Calculations on ZrTaNi2Si4 in P4mm with PET-OMat-S (machine-learned potential) yield a volume of 14.5 Å³/atom. With DFT-r2SCAN, we obtain for Pd2CoSn in F-43m a density of 10.45 g/cm³, a mean distance to the nearest neighbour of 2.721 Å, a lattice constant a of 6.284 Å and a mean distance from the Pd site to its 8 nearest neighbours of 2.721 Å. With DFT-r2SCAN, we obtain for In3Al2As2Sb3 in Cm (+2% biaxial strain in the (001) plane, other dimensions held) a calculated smallest direct gap of 0.325 eV. Calculations on AgCd2GaS2Se2 in Cm with DFT-HSE06 yield a calculated smallest direct gap of 0.990 eV. As measured, unstrained CrS (monoclinic, C2/c) has an ordered moment of 3.4 μB (for Cr, neutron diffraction). Calculations on NiAs-type CrS in P63/mmc (on the lattice of NbS) with DFT-r2SCAN yield an elastic constant C12 of 39.72 GPa, an elastic constant C13 of 7.54 GPa, an elastic constant C33 of 125.0 GPa, an elastic constant C44 of 28.89 GPa, a largest spin moment on one atom of 3.742 μB and a Poisson's ratio (Hill average) of 0.202. With DFT-HSE06, we obtain for Tl4WO5 in I4 a calculated smallest direct gap of 3.127 eV and a hole mass (harmonic mean over directions) of 0.725 m_e. With DFT-r2SCAN, we obtain for chalcopyrite-type CuPN2 an onset of strong absorption (10 per μm) of 3.501 eV, a reflectance at 589 nm of 19.10 %, a refractive index at 589 nm of 2.552, an extinction coefficient at 589 nm of 0.000, a refractive index at 193 nm of 2.178 and an extinction coefficient at 193 nm of 1.002. With BLYP, we obtain for CrRu2 in C2/m a density of states within about 0.2 eV of the Fermi level of 1.048 states/eV per atom. With DFT-r2SCAN, we obtain for CuPbF6 in P-31c a volume of 13.6 Å³/atom. Calculations on Ir2AgCuAl6 in P3m1 (on the lattice of Ni2AgCuAl6) with DFT-PBEsol yield a calculated band gap of 0.00 eV. With MACE-MPA-0 (machine-learned potential), we obtain for Nb8AlCr3Mo4 in Pm-3m a bulk modulus of 221 GPa. With TPSS, we obtain for CrIr3 in Pm-3m (+1.5% uniaxial strain along [111], other dimensions held) a magnetic moment of 0.30 μB/atom. With SevenNet-l3i5 (machine-learned potential), we obtain for Cd2Ge2PBi2As in P1 (P1 order with 67% unlike pairs) (remark: doubtful: it relaxed to a cell whose proportions differ from the given one's by over 8%) a volume of 29.8 Å³/atom. Calculations on HfNb3N4 in C2/m with PET-MAD-S 1.6 (machine-learned potential) yield a lowest optical phonon at the zone centre (negative if imaginary) of 130.1 cm⁻¹. With DFT-PBEsol, we obtain for TiCr2AlC2 in P63/mmc (+2.25% shear strain between [11-20] and [0001]) a magnetic moment of 0.24 μB/atom. Calculations on MgHg3S2Se2 in R3m (+1% biaxial strain in the (0001) plane) with DFT-r2SCAN yield a volume of 27.3 Å³/atom. With DFT-r2SCAN, we obtain for PbLaAlS4 in P21/m a density of 4.856 g/cm³, a mean distance to the nearest neighbour of 2.424 Å, a lattice constant a of 6.692 Å, a lattice constant b of 6.645 Å, a lattice constant c of 8.082 Å and a β of the conventional cell of 107.4 °. Calculations on CsInBiH in P3m1 with r2SCANh (remark: doubtful) yield a calculated band gap of 0.65 eV. Calculations on Pt3AgNi4 in P2/m with DFT-PBEsol yield a density of states within about 0.2 eV of the Fermi level of 1.273 states/eV per atom, a spin polarisation near the Fermi level of -63.44 % and a largest spin moment on one atom of 0.788 μB. With r2SCAN+rVV10, we obtain for KInBiH in P3m1 a formation energy of -0.32 eV/atom. With AM05+SOC, we obtain for MgLa2MoO6 in R-3 a calculated band gap of 0.00 eV. With DFT-HSE06, we obtain for BaZnSi in P63/mmc (remark: doubtful: it includes the strain energy of another functional's geometry) a formation energy of -0.41 eV/atom. With DFT-PBEsol, we obtain for YFeGa in P4/nmm a density of 6.484 g/cm³, a mean distance to the nearest neighbour of 2.544 Å, a lattice constant a of 4.183 Å, a lattice constant c of 6.278 Å and a mean distance from the Ga site to its 4 nearest neighbours of 2.412 Å. With DFT-HSE06, we obtain for Zn2SbFe3O8 in R-3m a calculated band gap of 0.00 eV.